formula  functional  E − E_initial [eV]
Si: the Si(001) surface with 1 As, 1 P and 4 H added, structure 1e5e04  Ours   (PBEsol)  -3.35